chalcopyrite BeSiN2 (I-42d) (+2.4% uniaxial strain along [001], other dimensions held) was studied in PBE, where its average nearest-neighbour interatomic distance equals 1.773 Å, its shortest Be–neighbor distance in the first coordination shell equals 1.794 Å and its longest Be–X distance (X = first-shell neighbor) equals 1.794 Å.
HgZnS2 (R3m) (-0.8% biaxial strain in the (11-20) plane) was studied in CHGNet 0.3.0 (machine-learned potential), where its volume equals 23.3 Å³ per atom.
Within PET-OMAD-S (machine-learned potential), orthorhombic HfZrW<sub>2</sub>Mo<sub>2</sub> (Imm2) is found to have a minimum optical phonon frequency ω<sub>min</sub> at the Γ point (imaginary modes negative) of 126.4 cm^-1.
Within r2SCAN, monoclinic PbGeSi<sub>2</sub>O<sub>8</sub> (Pm) is found to have a calculated smallest direct gap of 1.191 eV.